Computed values

Calculations on Ag2Hg (P6/mmm) (on the lattice of Ag2Bi) with PBE (remark: without LO-TO splitting) yield a highest zone-center phonon of 107 cm-1.
Calculations on CoAgCu₂ (No. 12) with MACE-MPA-0 (machine-learned potential) (remark: without LO-TO splitting) yield a highest zone-center phonon of 219 cm-1.